Simulation summary

Crystal & Symmetry & System & Functional & Result \\
\hline
GeSi7C8 & P3m1 & +2.25% shear strain between [1-100] and [0001] & GFN1-xTB (tight binding) & energy difference ΔE with respect to the unstrained lattice 1.999 meV per atom; shearing stress (τ) 2.491 GPa \\
TiO2 & Fd-3m & +2.4% biaxial strain in the (001) plane, other dimensions held & GFN1-xTB (tight binding) & energy difference ΔE with respect to the unstrained lattice 10.34 meV per atom; avg. in-plane stress (+ = tension) 3.092 GPa \\
trigonal ordered WS₀.₅Se₁.₅ & P3m1, no. 156 & -0.75% biaxial strain in the (0001) plane & GFN1-xTB (tight binding) & energy difference ΔE with respect to the unstrained lattice 1.363 meV per atom; avg. in-plane stress (+ = tension) -1.627 GPa \\
cubic BP & - & +2.4% biaxial strain in the (001) plane, other dimensions held & WC & energy difference ΔE with respect to the unstrained lattice 17.22 meV per atom; avg. in-plane stress (+ = tension) 9.268 GPa \\
rhombohedral ordered Cd₀.₆Zn₀.₄S₀.₆Se₀.₄ & R3m, no. 160 & -3% uniaxial strain along [1-100] & Stillinger-Weber (force field) & energy difference ΔE with respect to the unstrained lattice 6.867 meV per atom; uniaxial stress (+ tensile, − compressive) -2.978 GPa \\
NaLaTi2O6 & P4/mmm & +2.4% uniaxial strain along [010] & DFT (PBEsol) & energy difference ΔE with respect to the unstrained lattice 4.931 meV per atom; uniaxial stress (+ tensile, − compressive) 5.770 GPa \\
wurtzite CuCl & - & +1.5% biaxial strain in the (0001) plane & DFT (PBE) & energy difference ΔE with respect to the unstrained lattice 1.124 meV per atom; avg. in-plane stress (+ = tension) 0.965 GPa \\
stannite-type Cu₂ZnSnSe₄ & - & -0.8% biaxial strain in the (110) plane & DFT (PBEsol) & energy difference ΔE with respect to the unstrained lattice 1.072 meV per atom; avg. in-plane stress (+ = tension) -0.881 GPa \\